First-principles data

r2SCAN meta-GGA run on BeMgCd2Te4 (P-42m), +1.6% biaxial strain in the (001) plane (remark: without LO-TO splitting) finished: top optical phonon = 382 cm⁻¹
r2SCAN meta-GGA run on CdMg₃O₂S₂ (C2), using the Mg₃ZnO₂S₂ cell parameters (remark: without LO-TO splitting) finished: top optical phonon = 586 cm⁻¹
r2SCAN meta-GGA run on B2 IrAl (Pm-3m) (remark: without LO-TO splitting) finished: top optical phonon = 294 cm⁻¹
r2SCAN meta-GGA run on PtCaGeSi₂ (I4mm), using the CaNiGeSi₂ cell parameters (remark: without LO-TO splitting) finished: top optical phonon = 398 cm⁻¹
HSE06 hybrid DFT run on Hf2CrIn (P4/mmm) (remark: without LO-TO splitting) finished: top optical phonon = 239 cm⁻¹
r2SCAN meta-GGA run on In₃GaAsBi₃ (R3m) (remark: without LO-TO splitting) finished: top optical phonon = 197 cm⁻¹
DFT (PBEsol) run on scandium(III) sulfide (Sc₂S₃) (C2/m), -1.5% [010] uniaxial strain (remark: without LO-TO splitting) finished: top optical phonon = 374 cm⁻¹
PET-OMAD-S (machine-learned potential) run on ordered Mg₀.₅Hg₀.₅S (P4̄m2), uniaxial [100] strain of -3%, laterally clamped (remark: without LO-TO splitting) finished: top optical phonon = 367 cm⁻¹
PET-OMAD-S+D3(BJ) (machine-learned potential) run on ordered W₀.₂₅Mo₀.₇₅S₂ (P6̄m2), shear strain of +1.12% between the [11̄00] and [0001] directions (remark: without LO-TO splitting) finished: top optical phonon = 470 cm⁻¹
r²SCAN+rVV10 run on BiGa₃SeTe₅ (Cm) (remark: without LO-TO splitting) finished: top optical phonon = 239 cm⁻¹
HSE06 hybrid DFT run on AlCrH₆ (R3̄) (remark: without LO-TO splitting) finished: top optical phonon = 2042 cm⁻¹
DFT (PBEsol) run on InMgCa (P4/nmm), 2 GPa (remark: without LO-TO splitting) finished: top optical phonon = 255 cm⁻¹